First-principles data

| crystal | symmetry | theory | result |
|---|---|---|---|
| Pb₂Mn(BO₃)₂ | C2/m, no. 12 | r2SCAN+U shifted to the HSE06 gap | refractive index n (λ → ∞) 2.13; ion-clamped dielectric constant 4.54; RI at 589 nm 2.20; birefringence Δn at long wavelengths 0.151; double refraction for 589 nm light 0.174; νd 23 |
| Ba₂PaO₃N | Immm, no. 71 | r2SCAN shifted to the HSE06 gap | refractive index n (λ → ∞) 2.11; ion-clamped dielectric constant 4.45; RI at 589 nm 2.17; birefringence Δn at long wavelengths 0.162; double refraction for 589 nm light 0.186; νd 24 |
| Mg₂Hg₂OF₆ | Fd3̄m, no. 227 | r2SCAN shifted to the HSE06 gap | refractive index n (λ → ∞) 1.73; ion-clamped dielectric constant 3.00; RI at 589 nm 1.77; νd 26; lowest photon energy with direct absorption coefficient α_dir ≥ 1 μm⁻¹ 4.42 eV; calculated E_onset − Eg 1.55 eV |
| PbZr3O4F6 | Fm-3m | r2SCAN shifted to the HSE06 gap+SOC | refractive index n (λ → ∞) 1.97; ion-clamped dielectric constant 3.89; RI at 589 nm 2.01; νd 37; lowest photon energy with direct absorption coefficient α_dir ≥ 1 μm⁻¹ 4.78 eV; calculated E_onset − Eg 0.91 eV |
| Rb₃K₄AgBr₈ | C2/m, no. 12 | r2SCAN+rVV10 shifted to the HSE06 gap | refractive index n (λ → ∞) 1.66; ion-clamped dielectric constant 2.75; RI at 589 nm 1.68; birefringence Δn at long wavelengths 0.011; double refraction for 589 nm light 0.013; νd 35 |
| Mn₂Ge₂O₇ | C2/m, no. 12 | r2SCAN+U shifted to the HSE06 gap | refractive index n (λ → ∞) 2.11; ion-clamped dielectric constant 4.47; RI at 589 nm 2.48; birefringence Δn at long wavelengths 0.531; double refraction for 589 nm light 1.381; lowest photon energy with direct absorption coefficient α_dir ≥ 1 μm⁻¹ 2.02 eV |
| Ca₃ThZr₂N₆ | C2/m, no. 12 | r2SCAN shifted to the HSE06 gap | refractive index n (λ → ∞) 2.70; ion-clamped dielectric constant 7.27; RI at 589 nm 3.15; birefringence Δn at long wavelengths 0.170; double refraction for 589 nm light 0.277; lowest photon energy with direct absorption coefficient α_dir ≥ 1 μm⁻¹ 1.94 eV |
| Cs₂MnTiTe₄ | Fddd, no. 70 | r2SCAN+rVV10 shifted to the HSE06 gap | refractive index n (λ → ∞) 2.41; ion-clamped dielectric constant 5.80; RI at 589 nm 2.92; birefringence Δn at long wavelengths 0.168; double refraction for 589 nm light 0.662; lowest photon energy with direct absorption coefficient α_dir ≥ 1 μm⁻¹ 1.90 eV |